DFT results

At the HSE06 level, a neutral Pt vacancy (site 2 of 4) in Ta2Pt9Al (space group P4/mmm) (24-atom cell, from the pure elements) (remark: doubtful: it includes the strain energy of another functional's geometry) shows a formation enthalpy of 2.10 eV.

At the revTPSS level, PbSiGe6 (space group I-4, No. 82) (remark: doubtful: it includes the strain energy of another functional's geometry) shows a formation enthalpy of 0.13 eV atom⁻¹.

At the HSE12s level, a Nb dopant on a Hf site in Mg-Hf-In compound Mg2HfIn (space group P4/mmm, No. 123) (substituted fraction x = 1/8) shows a mean density of states in a window of roughly ±0.4 eV centred on EF of 0.358 states/eV per atom.

According to OFR2, neutral H in an interstitial position in Pd12In3Sb (palladium indium antimonide) (space group P4/mmm, No. 123) (cell size N_atoms = 32) has a mean density of states in a window of roughly ±0.4 eV centred on EF of 0.582 states/eV per atom.

According to HISS, InZr4GeN2 (space group P-6m2, No. 187) has a mean density of states in a window of roughly ±0.2 eV centred on EF of 0.324 states/eV per atom.

At the mBEEF level, the (100) facet of LaZrNbN3 (lanthanum zirconium niobium nitride) (space group P21/m, No. 11) (11.2 Å thick film) shows an E_vac − EF of 3.01 eV.

At the PBEsol level, a neutral Sb vacancy defect (3-fold site) in Ba3Sc2Sb4 (barium scandium antimonide) (space group C2/m, No. 12) (36-atom supercell, referenced to the pure elements) shows a formation enthalpy of 3.38 eV.

At the r²SCAN level, a neutral Se vacancy defect in Sc2SeS (space group P63/mmc, No. 194) (cell size N_atoms = 32) (remark: doubtful: the average over energy may be far from the value at the Fermi level itself, and can even change the other way) shows a mean density of states in a window of roughly ±0.4 eV centred on EF of 0.439 states/eV per atom.

According to r²SCAN, the (010) surface of In5N2P3 (space group Cm) (5.8 Å film) has a valence band maximum below the vacuum level of 5.32 eV.

At the r2SCAN+rVV10 level, the (010) facet of Ta2VO6 (tantalum vanadium oxide) (space group C2/m, No. 12) (7.4 Å thick film) shows a largest single-site spin moment (m_max) of 2.337 Bohr magnetons.

According to PBEsol+D3, Ca3SiO4Br2 (space group P-1, No. 2) (remark: doubtful) has a harmonic mean of the directional hole effective masses of 1.262 m₀.

According to PBEsol, an Al dopant on a W site in D019 Co3W (substituted fraction x = 1/6) has a substitution energy E_sub of -0.23 eV.